Calculated properties

optB88-vdW//rev-vdW-DF2 predicts that HCOOH* → COOH* + H* on Rh(111) precovered with 1.3 hfac nm⁻² (1.57 nm² cell, hfac: hexafluoroacetylacetonate) (remark: the same calculation in rev-vdW-DF2 missed its lab check on clean surfaces' barriers; any barrier to entering the layer is left out) has a transition-state level on the energy profile, with the gas-phase reactant as zero of -0.43 eV.
r²SCAN+rVV10//rev-vdW-DF2 gives the reaction IrCp(CO)2* → Ir(cyclo[CCHCHCHCH])(CO)2* + H* on Ir(211) precovered with 5.5 H per nm² (1.82 nm² cell) (remark: the same calculation in rev-vdW-DF2 missed its lab check on clean surfaces' barriers) a transition-state level on the energy profile, with the gas-phase reactant as zero of -3.52 eV and a change in apparent activation energy relative to the clean surface, both measured from the gas phase of 1.30 eV.